{"formula": "ruthenocene on clean Au(111)", "case": "associative (non-dissociative) adsorption at 0.86 nm⁻²", "xc": "r2SCAN+rVV10", "remark": "the real surface's reconstruction is left out", "deformation energy of the surface [eV]": 0.01, "deformation energy of the adsorbate [eV]": 0.00, "interaction energy of the deformed adsorbate and surface [eV]": -0.83, "nonlocal dispersion term of the adsorption energy [eV]": -0.54}
{"formula": "Si0.5Ge0.5(100)-(2×1), with one H on each dimer atom", "case": "etch step (*Ge)(*Si)GeH2 + H(g) → (*Si)GeH3 + *Ge• (H• breaking the Ge-Ge back bond; once the site has reacted with 1 H2), at a site with one Ge that starts bonded to H at 1.53, H at 1.54, Si at 2.39 and Ge at 2.43 Å, whose 2.43 Å bond breaks, 1.22 nm² cell", "xc": "r2SCAN+rVV10", "remark": "one random arrangement of the alloy", "zero-point correction to the reaction energy (from the separated reactants to the product) [eV]": 0.19}
{"formula": "Sr-doped layered hexagonal Zn0.67Mg0.33O (4.17% of cation sites, layers held flat)", "case": "σ = 0, single SQS configuration, Zn30Mg16Sr2O48", "xc": "HSE06 on r2SCAN+rVV10 geometries", "remark": "not checked against measurements", "energy relative to the wurtzite phase [meV per formula unit]": 78.8}
{"formula": "amorphous In-Ga-O with In:Ga = 1:1", "case": "Ga atom (with a share of the trapped electrons; neighbours O at 1.82, 1.99, 2.01 and 2.09 Å; nearest metal Ga at 2.40 Å; 2.59 Å from the defect) at interstitial H (charge -1; as a hydroxyl; nearest metals Ga at 2.6 Å, In at 2.6 Å, In at 2.6 Å, Ga at 3.1 Å and In at 3.2 Å)", "xc": "r2SCAN ΔSCF", "remark": "not checked against measurements; a learned potential made the glass; it may ionize in a larger cell; metals trap two of the electrons, and in HSE06 such forms are almost never as stable as charge +1; includes a lasting rearrangement of the glass; without the cell's charged background, about 0.2 eV higher per unit of positive charge", "core-level Ga 2p binding-energy shift (relative to its element's mean in the defect-free film) [eV]": -0.84}